Computed values

At the r2SCAN level, a monoclinic ZnGePAs(010) slab (space group Cc) (7.8 Å film) shows a surface energy σ of 0.78 J/m².

At the r2SCAN level, monoclinic SrPbCu4O6 (space group C2/m) shows a mean atomic volume of 13.5 Å³/atom.

According to optB86b-vdW, a nanosheet of monoclinic PdSeO3 (space group C2/m) (1 layer) has a calculated min. direct gap of 0.174 eV.

According to r2SCAN-L, a neutral Ba monovacancy (6-fold site) in rhombohedral Ba2SrCr2O8 (space group R3m) (26-atom cell, from the pure elements) (remark: doubtful: it includes the strain energy of another functional's geometry) has an energy of formation of 5.92 eV.

At the PBEsol level, tetragonal WO3 (space group P4/ncc) shows an average nearest-neighbour interatomic distance of 1.837 Å and a minimum atomic pair distance r_min of 1.772 Å.

At the PBEsol level, cubic Cs6TeSO8F2 (space group F-43m) shows a mean atomic volume of 24.2 Å³/atom.

At the PET-MAD-S 1.6 (machine-learned potential) level, a Pt-for-Au substitution in monoclinic Sr2AuZn5 (space group P2_1/m) (1 in 4) shows a ΔE_sub of -0.28 eV.

At the HSE06 level, a film, in (110) orientation, of ScSbSe (about 11 Å thick (on the ordered crystal's own axes), with In for the outermost Sc) shows a density of states N(E) averaged over approximately EF ± 0.2 eV of 0.377 states/eV per atom.